Computed values

Calculations on monoclinic Ag6AsPS8 (space group Pm) with r2SCAN+D4 yield a mixing energy relative to Ag3PS4 and Ag3AsS4 in the Pmn21 structure of 0.982 meV per atom.